Calculated properties

A P-on-Se substitution (PSe) in In2TeSe [R-3m] (14.3% P-doped) was studied in r²SCAN, where its average DOS within approximately ±0.4 eV of the Fermi level equals 0.425 states/eV per atom.
Within LDA, an As-on-N substitution (AsN) in Zr3MgN [Pmmm] (sublattice concentration 1/6) is found to have an average DOS within approximately ±0.4 eV of the Fermi level of 0.744 states/eV per atom.